Calculated properties

Crystal, Symmetry, Case, Method, Remark, Result
Ag on Ta's site in amorphous Ta2N, -, mean over sites, PBEsol on r2SCAN geometries, not checked against measurements; a learned potential made the glass, substitutional defect formation energy (bulk Ag and bulk Ta reservoirs) 2.55 eV
diamond cubic silicon, -, "carbon–hydrogen complex (Cᵢ–Hᵢ), charge -1, C1 symmetry, local vibrational mode: the 6th highest of 6", r²SCAN, -, kinetic energy distribution (KED) fraction for one silicon atom 1.89 Å from the defect's carbon 0.23; fractional contribution of the defect's carbon atom to the kinetic energy of the mode 0.18; greater of the fractional contributions to the mode kinetic energy from the 2 Si neighbours 1.88 Å away from the C of the defect 0.15; fraction of the mode's kinetic energy on a Si atom 1.88 Å from the defect's C atom (smaller fraction of 2 such atoms) 0.14; normalised kinetic energy distribution (KED) weight of the Si atom contributing more to the mode out of 2 nearby 0.08; fractional contribution of a nearby silicon atom to the kinetic energy of the mode (lesser of 2 such contributions) 0.07
reaction Rh(CH2CHCHCH2)Cp(g) + 1/2 CH3CH(CH3)OH(g) → Rh(s) + CpH(g) + 1/2 CH3C(CH2)OH(g) + CH2CHCHCH2(g), -, -, rev-vdW-DF2, "this method missed its lab check, putting depositions too far uphill", "electronic energy change of the reaction, ΔE 0.48 eV; reaction free energy at 200 °C with each gas at 1 bar -0.48 eV; reaction free energy at 300 °C with each gas at 1 bar -0.67 eV; reaction free energy at 400 °C with each gas at 1 bar -0.85 eV"
bare NiAl(110), -, "Mo atom (in C5MoO5; bonded to 5 C, and to 2 Ni and 2 Al of the surface) of reacted Mo(CO)6 (split into C5MoO5 (on Al and Ni) and CO (on Ni)), coverage 1.08 per nm²", r2SCAN ΔSCF on r2SCAN+rVV10 geometries, not checked against measurements; other products may be lower; less sure for a transition metal in a compound, "Mo 3d5/2 core-level shift vs. Mo bonded to 6 C in gaseous molybdenum hexacarbonyl (adsorbate-free surface work function added) -1.77 eV; initial-state part of the Mo 3d5/2 shift (relative to Mo bonded to 6 C in gaseous hexacarbonylmolybdenum, after adding the adsorbate-free surface's work function) 0.41 eV; final-state (screening) part of the Mo 3d5/2 shift (relative to Mo bonded to 6 C in gaseous hexacarbonylmolybdenum, after adding the adsorbate-free surface's work function) -2.18 eV"
non-crystalline Si₃N₄ with 4.3 surface NH₂ and 4.3 surface NH per square nanometer, -, "full inhibitor layer of phenol (bound by phenol → C6H5O* + H*, opening a bond of the surface), A = 1.16 nm², θ = 1.7 molecules nm⁻²", rev-vdW-DF2//r2SCAN+rVV10, r2SCAN+rVV10 missed its lab check on layers' densities and losses; one patch of a glass that a learned potential made; sensitive to the site; the slab has a lower form, total reaction energy of the layer divided by its number of molecules -1.63 eV; adsorption reaction energy of the weakest-bound molecule in the layer (negative = exothermic) -1.65 eV
ruthenium aluminide (RuAl), Pm-3m, "disorder due to antisite defects, S_LRO = 0.51, versus 1 for the ordered crystal and 0 for random site occupancy", GGA-PBEsol, "run without spin, though such a defect may be magnetic", density of states at the Fermi level 0.60 states/(eV atom); energy per atom relative to the perfect crystal 0.256 eV per atom
Rh(cyclo[CCHCHCHCH]) adsorbed on Si-terminated MnP-type RhSi(011) (axes b < a < c), -, -, optB88-vdW//rev-vdW-DF2, the same calculation in rev-vdW-DF2 missed its lab check, formation energy E_f with respect to solid rhodium and gaseous CH₄ and H₂ 5.11 eV
a-HfO₂ with a surface OH coverage of 6.7 per nm², -, "reaction OH* + Si(nBu)(OH)3 → C4H11O3Si* + H2O (Si(nBu)(OH)3 = butyltrihydroxysilane), 1.19 nm² surface unit cell, gas-phase pressure of 10 Pa", transition-state theory on optB88-vdW//r2SCAN+rVV10, not checked against measurements; one patch of a glass that a learned potential made; with estimated vibrations, "Arrhenius activation energy for desorption of the gaseous product at 250 °C 0.97 eV; lg(k_des/s⁻¹) for gaseous product desorption, T = 250 °C 7.1"
gas-phase dissociative electron attachment e⁻ + GaMe2(NMe2) → GaMe2⁻ + NMe2, -, -, r2SCAN-D4//ωB97X-D3(BJ), not checked against measurements, thermodynamic threshold energy at 0 K 2.30 eV
α-germanium telluride, -, "germanium-site tantalum, Δμ_i = 0 for all elements, relative to the elemental phases", HSE, a hybrid suits this metal reservoir poorly; not checked against measurements, defect formation energy at mid-gap 0.95 eV; lowest-formation-energy charge state at midgap 0.00 e; E_form at the VBM (q = +3) 0.40 eV; E_form at the VBM (q = +1) 0.66 eV; E_form at the VBM (q = 0) 0.95 eV
a-InGaZnO₄ with a surface OH coverage of 6.9 per nm², -, "reaction O-[C3H9Si]* + Hf(NMe2)4 → O-Hf(NMe2)3* + [C3H9Si]NMe2 (Hf(NMe2)4 = tetrakis(dimethylamido)hafnium) at a full inhibitor layer of (dimethylamino)trimethylsilane (bound by SiMe3(NMe2) + H* → SiC3H9* + C2H7N; 3.4 per nm²), 1.16 nm² supercell", rev-vdW-DF2//r2SCAN+rVV10, "not checked against measurements; from a constrained structure, not a true saddle; one patch of a glass that a learned potential made; the slab has a lower form", "transition-state energy referenced to the reactants at infinite separation 2.20 eV; E_TS − E_IS, with the adsorbed state as initial state (IS) 2.76 eV"
4H-silicon carbide, -, "nitrogen–oxygen complex (N(C)–O(C)), 4H polytype, charge 0, spin 1/2, on the hexagonal site of C and the quasi-cubic site of C, about Cs symmetry, nucleus: Si with 4 C at 1.87 to 1.90 Å, 3.1 Å from the atom with the most spin, mean of 2 alike", HSE, this charge is never the stable one, spin-up minus spin-down electron count in the atom's Voronoi cell 0.010 electrons; N_s↑ − N_s↓ in the atom's PAW sphere 0.004 electrons; p-orbital spin population in the atom's PAW sphere 0.002 electrons; d contribution to the site's PAW-sphere spin magnetisation 0.001 electrons